Simulation summary

Ca3CdO4 in Pm-3m; PET-OMAD-S (machine-learned potential); atomic volume: 13.4 Å^3/atom
AgAl in P-3m1; PBE+SOC (remark: doubtful); DOS within ~0.2 eV of E_F: 0.249 states/eV per atom
NiAs-type CuSn; DFT-PBEsol; DOS within ~0.2 eV of E_F: 0.469 states/eV per atom; elastic modulus C11: 74.90 GPa; elastic modulus C12: 80.82 GPa; elastic modulus C13: 77.90 GPa; elastic modulus C33: 139.0 GPa; elastic modulus C44: -0.89 GPa
C2SiTi in P-4m2, No. 115; PET-OMAD-S (machine-learned potential) (remark: without LO-TO splitting); highest optical phonon frequency at Γ: 747 1/cm